| Compound | Space group | Method | Formation enthalpy [eV atom⁻¹] |
|---|---|---|---|
| intermetallic Al2Co5Ni | I4/mmm, #139 | LDA | -0.24 |
| intermetallic Co4PtNi4 | I4/mmm, #139 | SevenNet-l3i5 (machine-learned potential) | -0.09 |